DFT results

At the PET-OMat-S (machine-learned potential) level, B2 NiMn (fixed NiAl cell) shows an arithmetic mean of the Voigt and Reuss shear moduli of 42.92 GPa, a VRH-averaged elastic modulus E of 124.4 GPa, a second-order elastic constant C11 of 420.7 GPa, a second-order elastic constant C12 of 404.4 GPa, a second-order elastic constant C44 of 107.2 GPa and a Voigt-Reuss-Hill Poisson ratio ν_VRH of 0.449. According to MACE-MPA-0 (machine-learned potential), Fe7Co (space group Immm) has an arithmetic mean of the Voigt and Reuss shear moduli of 102.8 GPa, a VRH-averaged elastic modulus E of 266.5 GPa, a Voigt-Reuss-Hill Poisson ratio ν_VRH of 0.296, a longitudinal sound velocity vl (polycrystalline) of 6.702 km/s, a polycrystalline transverse sound velocity of 3.610 km/s and a θD^el of 526.5 K. According to PET-OMAD-S (machine-learned potential), Pd2SeTe (space group P-6m2) has an arithmetic mean of the Voigt and Reuss shear moduli of 13.79 GPa, a VRH-averaged elastic modulus E of 39.84 GPa, a second-order elastic constant C11 of 138.8 GPa, a second-order elastic constant C12 of 115.2 GPa, a second-order elastic constant C13 of 98.40 GPa and a second-order elastic constant C33 of 171.3 GPa. According to PET-OMat-S (machine-learned potential), Ca2TiVO6 (space group P4/mmm) has an arithmetic mean of the Voigt and Reuss shear moduli of 61.67 GPa, a VRH-averaged elastic modulus E of 165.5 GPa, a second-order elastic constant C11 of 287.8 GPa, a second-order elastic constant C12 of 114.8 GPa, a second-order elastic constant C13 of 118.5 GPa and a second-order elastic constant C33 of 286.8 GPa. According to MACE-MPA-0 (machine-learned potential), Ba3ZrRu2O9 (space group P-3m1) has an arithmetic mean of the Voigt and Reuss shear moduli of 69.65 GPa, a VRH-averaged elastic modulus E of 181.9 GPa, a second-order elastic constant C11 of 250.8 GPa, a second-order elastic constant C12 of 110.1 GPa, a second-order elastic constant C13 of 107.0 GPa and a second-order elastic constant C33 of 256.6 GPa. According to DFT-LDA, alpha-AlF3 (space group R-3c) (remark: doubtful: it relaxed to a cell whose proportions differ from the given one's by over 8%) has an arithmetic mean of the Voigt and Reuss shear moduli of 72.80 GPa, a VRH-averaged elastic modulus E of 155.3 GPa, a second-order elastic constant C11 of 131.1 GPa, a second-order elastic constant C12 of -31.44 GPa, a second-order elastic constant C13 of 53.29 GPa and a second-order elastic constant C33 of 214.5 GPa. At the PET-MAD-S 1.6+D3(BJ) (machine-learned potential) level, ordered Ta0.5Nb0.5Sb (space group Imm2) shows an arithmetic mean of the Voigt and Reuss shear moduli of 56.07 GPa, a VRH-averaged elastic modulus E of 146.0 GPa, a Voigt-Reuss-Hill Poisson ratio ν_VRH of 0.302, a longitudinal sound velocity vl (polycrystalline) of 4.390 km/s, a polycrystalline transverse sound velocity of 2.340 km/s and a θD^el of 282.2 K. At the PET-MAD-S 1.6 (machine-learned potential) level, HfTiW2Mo2 (space group Imm2) shows an arithmetic mean of the Voigt and Reuss shear moduli of 78.20 GPa and a VRH-averaged elastic modulus E of 204.3 GPa. According to Stillinger-Weber (force field), Cd6S5Se (space group P3m1) has an arithmetic mean of the Voigt and Reuss shear moduli of 39.60 GPa, a VRH-averaged elastic modulus E of 97.31 GPa, a second-order elastic constant C11 of 114.6 GPa, a second-order elastic constant C12 of 34.52 GPa, a second-order elastic constant C13 of 30.09 GPa and a second-order elastic constant C33 of 119.1 GPa. According to DFT (r2SCAN), zinc-blende CdS (space group F-43m) has an arithmetic mean of the Voigt and Reuss shear moduli of 17.08 GPa, a VRH-averaged elastic modulus E of 46.83 GPa, a second-order elastic constant C11 of 72.94 GPa, a second-order elastic constant C12 of 54.59 GPa and a second-order elastic constant C44 of 25.85 GPa. Experiment gives CdS (P63mc) a Young's modulus of 42 GPa. Experiment gives CdS (hexagonal, P63mc) a shear modulus of 15 GPa (293 K, polycrystal average from single-crystal data). At the PBE+D3(BJ) level, SnSeS (space group P-3m1) shows an arithmetic mean of the Voigt and Reuss shear moduli of 21.28 GPa, a VRH-averaged elastic modulus E of 53.00 GPa, a second-order elastic constant C11 of 113.5 GPa, a second-order elastic constant C12 of 31.24 GPa and a second-order elastic constant C13 of 15.44 GPa. At the PET-OMat-S (machine-learned potential) level, Li2IrWO6 (space group R-3) shows an arithmetic mean of the Voigt and Reuss shear moduli of 85.51 GPa, a VRH-averaged elastic modulus E of 216.3 GPa, a second-order elastic constant C11 of 256.3 GPa, a second-order elastic constant C12 of 67.90 GPa, a second-order elastic constant C13 of 122.6 GPa and a second-order elastic constant C33 of 248.7 GPa. At the SevenNet-0+D3(BJ) (machine-learned potential) level, InCu7O4 (space group P2/m) (remark: doubtful: it relaxed to a cell whose proportions differ from the given one's by over 8%) shows an arithmetic mean of the Voigt and Reuss shear moduli of 19.49 GPa and a VRH-averaged elastic modulus E of 55.54 GPa. According to PET-MAD-S 1.6 (machine-learned potential), LiBeAs (space group P63/mmc) has an arithmetic mean of the Voigt and Reuss shear moduli of 36.27 GPa, a VRH-averaged elastic modulus E of 89.00 GPa, a second-order elastic constant C11 of 183.7 GPa, a second-order elastic constant C12 of 52.18 GPa, a second-order elastic constant C13 of 12.34 GPa and a second-order elastic constant C33 of 58.14 GPa. According to MACE-MPA-0 (machine-learned potential), Ir2NiCu3 (space group P-3m1) has an arithmetic mean of the Voigt and Reuss shear moduli of 82.06 GPa, a VRH-averaged elastic modulus E of 216.9 GPa, a second-order elastic constant C11 of 362.7 GPa, a second-order elastic constant C12 of 168.1 GPa, a second-order elastic constant C13 of 119.7 GPa and a second-order elastic constant C33 of 301.6 GPa. At the DFT (PBEsol) level, ordered CsBr0.5I0.5 (space group P4/mmm) shows an arithmetic mean of the Voigt and Reuss shear moduli of 4.95 GPa, a VRH-averaged elastic modulus E of 12.91 GPa, a second-order elastic constant C11 of 17.48 GPa, a second-order elastic constant C12 of 12.40 GPa and a second-order elastic constant C13 of 3.05 GPa.